First-principles data

r2SCAN run on Sc2ZrPd2Pt (space group Immm, #71) (remark: doubtful: the cell and its end members may not have kept one structure) finished: energy of mixing from Sc2ZrPt3 and Sc2ZrPd3 in the Immm structure = 12.20 meV/atom